Calculated properties

compound, space group, system, method, result
Ti5In6, Immm, -, DFT-LDA, density of states within about 0.4 eV of the Fermi level 0.903 states/eV per atom
Ti3Ta3GeSi2, P-62m, -, LDA (VWN), density of states within about 0.4 eV of the Fermi level 0.781 states/eV per atom
Ti2Te, I4/mmm, -, rev-vdW-DF2, density of states within about 0.4 eV of the Fermi level 0.922 states/eV per atom
Zr4CuC2, Cmcm, -, r²SCAN, density of states within about 0.4 eV of the Fermi level 0.577 states/eV per atom
Zr3SSe3Te2, P3m1, -, HSE06+D3(BJ), density of states within about 0.4 eV of the Fermi level 0.148 states/eV per atom
Au4In3Sn3, P3m1, -, optB88-vdW, density of states within about 0.4 eV of the Fermi level 0.370 states/eV per atom
LaPd, Pnma, -, GGA-PBEsol, density of states within about 0.4 eV of the Fermi level 0.758 states/eV per atom
TaWS3Se, -, "P substituting for S (site 1 of 3) in a sheet, 1 in 18", GGA-PBEsol, density of states within about 0.4 eV of the Fermi level 0.445 states/eV per atom
CuMn2Se4, I41/amd, -, r²SCAN, density of states within about 0.4 eV of the Fermi level 0.382 states/eV per atom; spin polarisation near the Fermi level 88.31 %; largest spin moment on one atom 3.848 μB
LaNiBi, P63/mmc, -, GGA-PBEsol, density of states within about 0.4 eV of the Fermi level 0.554 states/eV per atom
Co8Li3ZnGe4, I4/mmm, -, BEEF-vdW, density of states within about 0.4 eV of the Fermi level 0.619 states/eV per atom
LuPd2Si2, I4/mmm, "Au substituting for Pd, 1 in 10", rev-vdW-DF2, density of states within about 0.4 eV of the Fermi level 0.460 states/eV per atom